formula, space group, theory, remark, result
Co3Ni5, "P-6m2, No. 187", r2SCAN, -, highest magnetic moment on any atom 2.02 μB; magnetization 1.29 T; magnitude of the spin polarisation P at the Fermi energy 71 %; FM stabilisation energy against the most favourable competing order 96 meV per magnetic atom
LiAg7Hg3Sn4TcTe8Se8, "P1, No. 1", r2SCAN+rVV10, -, highest magnetic moment on any atom 3.13 μB; magnetization 0.00 T; FM stabilisation energy against the most favourable competing order -26 meV per magnetic atom
GdCuHg2Cd12S16, "I-42m, No. 121", r2SCANh, -, highest magnetic moment on any atom 6.99 μB; magnetization 0.10 T
Co2MnN3, "Imm2, No. 44", r2SCAN, -, highest magnetic moment on any atom 1.76 μB; magnetization 0.00 T; magnitude of the spin polarisation P at the Fermi energy 0.00 %
Mg7FeSi4O16, "P-1, No. 2", r2SCAN+U, the magnetic order is undecided, highest magnetic moment on any atom 3.48 μB; magnetization 0.16 T; FM stabilisation energy against the most favourable competing order -1 meV per magnetic atom
Cr4ZrN5, "I4/m, No. 87", r2SCAN, -, highest magnetic moment on any atom 2.38 μB; magnetization 0.00 T; magnitude of the spin polarisation P at the Fermi energy 0.00 %; FM stabilisation energy against the most favourable competing order -45 meV per magnetic atom
Y12ScMg45, "R3m, No. 160", r2SCAN, the magnetic order is undecided, highest magnetic moment on any atom 0.27 μB; magnetization 0.01 T; magnitude of the spin polarisation P at the Fermi energy 9 %
AlCrO3, "R3c, No. 161", r2SCAN, -, highest magnetic moment on any atom 2.45 μB; magnetization 0.77 T; FM stabilisation energy against the most favourable competing order 8 meV per magnetic atom
MnGaO3, "C2/m, No. 12", HSE06, -, highest magnetic moment on any atom 3.35 μB; magnetization 0.00 T; FM stabilisation energy against the most favourable competing order -34 meV per magnetic atom
Y7CmSi8O28, "P1, No. 1", r2SCAN, the magnetic order is undecided, highest magnetic moment on any atom 6.35 μB; magnetization 0.14 T; FM stabilisation energy against the most favourable competing order 0.0 meV per magnetic atom
Fe2Cr4O15, "C2, No. 5", r2SCAN+U+rVV10, -, highest magnetic moment on any atom 3.90 μB; magnetization 0.00 T; FM stabilisation energy against the most favourable competing order -6 meV per magnetic atom
Ca3V17O20, R-3m, r2SCAN+U, -, highest magnetic moment on any atom 2.23 μB; magnetization 0.00 T; FM stabilisation energy against the most favourable competing order -270 meV per magnetic atom